First-principles data

| crystal | system | method | remark | highest harmonic wavenumber of the defect's atoms, with the host held [cm-1] | Bader charge of that F [e] |
|---|---|---|---|---|---|
| F_O in low-density a-InGaZnO4 (5.24 g/cm³) | charge +1, as a fluoride ion, with F bonded to Ga at 1.90 Å, Zn at 2.06 Å, In at 2.62 Å | r²SCAN | a learned potential made the glass | 429 | -0.80 |